Simulation summary

When MnLi$_{7}$As$_{4}$ (P$\bar{4}$2m, no. 111) is calculated with PBEsol (remark: doubtful: it includes the strain energy of another functional's geometry), the E$_{f}$ is -0.44 eV/atom.

When Ga$_{3}$P$_{2}$As (P3m1, no. 156) is calculated with LDA, the E$_{f}$ is -0.37 eV/atom.

We ran PET-OMAD-S+D3(BJ) (machine-learned potential) on InSbSe$_{2}$Te (R3m, no. 160) and found that its E$_{f}$ is -0.29 eV/atom.

We ran r2SCAN on ordered PbZr$_{0.5}$Ti$_{0.5}$O$_{3}$ (P4mm, no. 99) (remark: doubtful: it includes the strain energy of another functional's geometry) and found that its E$_{f}$ is -2.67 eV/atom.

We ran PET-MAD-S 1.6 (machine-learned potential) on BaSi2 (Pnma) and found that its E$_{f}$ is -0.47 eV/atom. Experiment gives it a formation enthalpy of -36.6 kcal/mol (298 K).

We ran SevenNet-0 (machine-learned potential) on SnPbOF$_{2}$ (Pmmn, no. 59) and found that its E$_{f}$ is -1.88 eV/atom.

We ran RPBE on Al$_{3}$Sc$_{2}$BN$_{6}$ (P3m1, no. 156) (remark: doubtful: it includes the strain energy of another functional's geometry) and found that its E$_{f}$ is -1.18 eV/atom.

When SnHfSr$_{2}$O$_{6}$ (I4/m, no. 87) is calculated with r2SCAN, the E$_{f}$ is -3.08 eV/atom.

When ReTi$_{3}$S$_{8}$ (P$\bar{6}$m2, no. 187) is calculated with PBE (remark: doubtful: it includes the strain energy of another functional's geometry), the E$_{f}$ is -0.92 eV/atom.

When Sr2CaTeO6 (C2/m) is calculated with SevenNet-0+D3(BJ) (machine-learned potential), the E$_{f}$ is -2.54 eV/atom.

When Ag$_{4}$AsI (I4/mmm, no. 139) is calculated with PET-OMAD-S (machine-learned potential), the E$_{f}$ is 0.29 eV/atom.

We ran PBEsol on Ti3NbB4 (Pm) (remark: doubtful: it includes the strain energy of another functional's geometry) and found that its E$_{f}$ is -0.88 eV/atom.

When ZrSnO4 (Pmn21) is calculated with PBE (remark: doubtful), the E$_{f}$ is -2.53 eV/atom.

When LaYO3 (P3m1) is calculated with r2SCAN (remark: doubtful: it includes the strain energy of another functional's geometry), the E$_{f}$ is -3.72 eV/atom.

We ran r2SCAN on AlLaBaO$_{4}$ (I4mm, no. 107) and found that its E$_{f}$ is -3.40 eV/atom.

We ran PBE on VInC$_{2}$ (P3m1, no. 156) (P3m1 site ordering, fraction of unlike pairs = 50%) (remark: doubtful: a label or description may not fit the structure that was computed) and found that its E$_{f}$ is 0.68 eV/atom.